Q: What does r2SCAN on HSE06 geometries give for Al on Si's site next to interstitial H in Si2N2O [Cmc21] (charge -1, spin 1/2, about C1 symmetry, nucleus: O with 2 Si at 1.62 Å, 2.39 Å from the atom with the most spin) (remark: this charge is never the stable one; in a test radical the isotropic part was over 25% off the all-electron value)?
A: The isotropic ¹⁷O hyperfine constant A_iso is -24.6 MHz and the electron–nuclear dipolar coupling constant T for ¹⁷O (A∥ = A_iso + 2T) is -5.45 MHz.

Q: What does ωB97M-V/SMD//B3LYP-D4 with no outer waters give for aqueous [InF3(OH)(H2O)2]⁻ (octahedral, singlet)?
A: The IAO partial charge of In is 1.63 e, the average net charge per F ligand from IAO population analysis is -0.75 e, the average IAO charge per water ligand is 0.14 e, the IAO charge on the hydroxide ligand is -0.66 e and the highest IAO charge on any H atom is 0.431 e.

Q: What does r2SCAN on r2SCAN+rVV10 geometries give for an O atom (bonded to C, and to Ge of the surface) of intact adsorbed HCOOH on bare Ge(100) slab with p(2×2) dimer buckling (areal coverage of 0.78 per square nanometer)?
A: The Bader charge on O in the ground state is -1.18 e.

Task: estimate the r2SCAN+rVV10 result for TiN (100) surface, bare before adsorption, with 11.2 × 10¹⁴ O atoms/cm² adsorbed (cell area 0.71 nm²) (remark: a rebuilt layer, which a real surface needn't reach; from a provisional projection; the slab may be too thin).
Answer: initial mean ICOHP of the Ti–N back bonds that survive modification, for surface Ti that ends up lifted and bonded to 4 added O -3.40 eV and ICOHP on the modified surface averaged over the intact backbonds to N neighbors of a raised surface Ti bearing 4 added O -5.93 eV